Computed values

We ran r²SCAN on the (10-1) TaNb5C6 surface (space group C2/m, #12) and found that its work function is 3.62 eV.
When the (1-11) surface of Pd4Ge (space group P-1) is calculated with r²SCAN, the work function is 4.93 eV.
We ran RPBE on the (210) surface of SnGe (space group F-43m) and found that its work function is 4.22 eV.
When the (013) surface of NbNiSi (space group Pnma) (no spin) is calculated with r²SCAN, the work function is 4.39 eV.
We ran r²SCAN on the (041) YGeSi surface (space group Cmcm, #63) and found that its work function is 4.24 eV.
When the (100) rock-salt tin arsenide surface (space group Fm-3m, #225) is calculated with r2SCAN+rVV10, the work function is 4.30 eV.
When the (21-32) BaPd3Au2 surface (space group P6/mmm, #191) is calculated with r²SCAN, the work function is 4.11 eV.
When the (331) V2RuOs surface (space group Fm-3m, #225) is calculated with r²SCAN, the work function is 4.36 eV.
We ran r2SCAN+rVV10 on the (101) La4N3 surface (space group C2/m, #12) and found that its work function is 2.41 eV.
When the (210) surface of B2 RhGa (space group Pm-3m) is calculated with r²SCAN, the work function is 4.59 eV.
When the (110) surface of Ti4MoTe4 (space group I4/m) is calculated with GGA-PBEsol, the work function is 3.56 eV.
We ran r²SCAN on the (11-23) Mo7Cr surface (space group R-3m, #166) and found that its work function is 4.09 eV.
When the (01-11) RuIr2Si2 surface (space group P-3m1, #164) is calculated with r²SCAN, the work function is 4.88 eV.
We ran r²SCAN on the (105) CePd2Ge2 surface (space group I4/mmm, #139) and found that its work function is 3.56 eV.
We ran r²SCAN on the (11-23) La2IrCu3 surface (space group R-3m, #166) and found that its work function is 2.64 eV.
When the (11-22) Zr6O surface (space group P-31m, #162) is calculated with r²SCAN, the work function is 3.39 eV.